Crystal & Symmetry & Case & Theory & Lowest antisite pair formation energy [eV] \\
\hline
Pt3AlO6 & P21/m, No. 11 & elements: metals & r2SCAN & 0.02 \\